Calculated properties

## a-InGaZnO4 (cooling rate 3 K/ps), O atom (of a hydroxyl; neighbours Zn at 1.97 Å (which has 4 O), Zn at 1.99 Å (5 O); H at 0.972 Å; 0.97 Å from the defect) at interstitial H (charge +1; as a hydroxyl; nearest metals Zn at 2.4 Å, Zn at 2.5 Å, In at 2.7 Å, Ga at 2.7 Å and Zn at 2.8 Å)
DFT-r2SCAN results
remark: not checked against measurements; a learned potential made the glass; includes a lasting rearrangement of the glass; without the cell's charged background, about 0.2 eV higher per unit of positive charge; with the core hole its sign may differ
O 1s BE shift (initial state only) vs. mean O BE of the defect-free film: 0.57 eV
O 1s binding energy shift without final-state effects, relative to the same atom in the absence of the defect: 0.83 eV